First-principles data

## Cr2O11Ta2 [R-3m], free-standing 2D crystal, 1-layer slab
r2SCAN+rVV10 results
electron effective mass: 0.81 m_e

## Fe6Ni8AlGa [Cmmm]
PBEsol results
bulk modulus: 200 GPa

## Ba4GeTeBr2 [P2/m]
r2SCAN results
bulk modulus: 22 GPa

## CsNa2S4Ta [I-42m]
PET-MAD-S 1.6+D3(BJ) (machine-learned potential) results
shear modulus (Hill average): 9.73 GPa
Young's modulus (Hill average): 25.88 GPa
elastic constant C11: 47.32 GPa
elastic constant C12: 21.84 GPa
elastic constant C13: 15.05 GPa
elastic constant C33: 34.18 GPa

## Ti5V7 [P-3m1], (10-10) surface, 4.3 Å film
PBEsol results
calculated band gap: 0.00 eV

## AcLi2RbSb2 [C2/m]
DD-r2SCANH results
calculated band gap: 1.62 eV

## L10 RhV(101), 8.7-Å-thick slab
r2SCAN results
work function: 4.77 eV

## PtNb2S4Se2 [C2/m]
HSEsol results
calculated band gap: 0.00 eV

## BiC3N6Y [R3c]
MACE-MPA-0 (machine-learned potential) results
formation energy: -0.41 eV/atom

## Cd2Zn2S3Se [Amm2], I substituting for S (site 2 of 2), 1 in 12
LDA results
remark: doubtful: it includes the strain energy of another functional's geometry
substitution energy: 1.51 eV

## BaGe2Pd(11-20) [R-3m], 8.6-Å-thick slab
HSE03+SOC results
calculated band gap: 0.00 eV

## TaWRu6 [P4/mmm], neutral Ta vacancy, 32-atom cell
r2SCAN results
mean outward shift of the defect site's first shell of neighbours: -0.060 Å
largest shift of a host atom: 0.152 Å

## Cd2ZnS2Te [Imm2], (100) surface, 8.3 Å film
LDA results
remark: doubtful: it includes the strain energy of another functional's geometry
surface energy: 0.47 J/m2

## Ba5Ga5Sn [P-6m2], neutral Sn_{Ga} (4-fold site), supercell of 33 atoms
PBEsol results
density of states within about 0.4 eV of the Fermi level: 0.421 states/eV per atom

## Cr2Fe4AlGa [P-4m2]
r2SCAN results
volume: 12.6 Å³/atom

## Ag2SnSe3 [Fdd2]
N12-SX results
calculated band gap: 0.22 eV
experiment: Ag2SnSe3 (phase not stated): band gap = 0.81 eV (293 K, photoelectric gap, photoconductivity)